Computed values

Q: What does hybrid DFT (HSE06) give for monoclinic RbLaSiSe₄ (P2₁/m)?
A: The calculated energy band gap is 2.89 eV.

Q: What does DFT (r2SCAN) give for Hf2CoCu (P4/mmm)?
A: The volume dependence of the magnetic moment, ∂ln m/∂ln V is 1.82 and the bulk modulus −V(∂P/∂V) is 142 GPa.

Q: What does DFT (r2SCAN) give for orthorhombic RhPd₂Sn₂ (Cmc2₁)?
A: The Rh–Sn nearest-neighbor distance is 2.67 Å and the Pd–Sn nearest-neighbor distance is 2.70 Å.

Q: What does DFT (r2SCAN) give for tetragonal Zr₂AuGa₂ (P4/mbm)?
A: The L* is 75, the a* (CIELAB colour) is 1, the b* value is 0.00 and the CIELAB chroma is 1.